Calculated properties

compound & symmetry & case & theory & remark & equilibrium activation energy of diffusion by Si vacancies, from its most stable site (W-rich) [eV] & equilibrium activation energy of diffusion by Si vacancies, from its most stable site (Si-rich) [eV] \\
\hline
tetragonal WSi$_2$ & I4/mmm & germanium impurity atoms dissolved, chemical potentials bounded by the elemental phases or spontaneous vacancy formation, competing compounds not considered & optB86b-vdW on r²SCAN geometries & the same calculation in r2SCAN missed its lab check; may not be converged with the cell's size; this route is in doubt & 2.02 & 2.48 \\